Computed values

According to SevenNet-0 (machine-learned potential), Ni3RuY4 (space group I4/mmm) (+1.5% biaxial strain in the (001) plane) has a mean atomic volume of 20 Å^3/atom.
At the GGA-PBEsol level, Rh3Cr (space group Pm-3m) shows a μ_orb of the most magnetic element of -0.001 Bohr magnetons.
At the PBEsol+SOC level, NiIrFeNb (space group Pmmm) shows an electronic DOS in a window of about ±0.2 eV centered on the Fermi energy of 0.611 states/eV per atom, a highest spin moment of any atom of 1.714 Bohr magnetons and a maximum on-site orbital magnetic moment (absolute value) of 0.070 Bohr magnetons.
According to r2SCAN meta-GGA, Ir4Bi4TeS3 (space group R3) has a lowest photon energy hν with α ≥ 10 μm⁻¹ of 1.365 eV, a 589 nm reflectivity of 52.45 %, a refractive index n (λ = 589 nm) of 4.821, an absorption index k at 589 nm of 2.583, a refractive index n (λ = 193 nm) of 1.648 and an absorption index k at 193 nm of 2.380.
At the HSE06 hybrid DFT level, Ge4SOTe2 (space group Fmm2) shows a calculated bandgap of 0.6 eV.
According to r2SCAN meta-GGA, Sn3Pb2ZnTe5Se (space group Cm) has an E_form of -0.4 eV atom⁻¹.
According to PET-MAD-S 1.6 (machine-learned potential), Ruddlesden–Popper Cd2K3F7 (space group I4/mmm) has an E_form of -2.7 eV atom⁻¹.
At the GGA-PBEsol level, Zn4Cu2La3 (space group C2/m) shows an electronic DOS in a window of about ±0.2 eV centered on the Fermi energy of 0.766 states/eV per atom, a polycrystalline shear modulus in the Voigt-Reuss-Hill approximation of 24.12 GPa, an E_VRH of 64.09 GPa, a VRH Poisson's ratio of 0.329, a polycrystalline longitudinal sound velocity of 3.640 km s⁻¹ and an isotropic aggregate V_S of 1.839 km s⁻¹.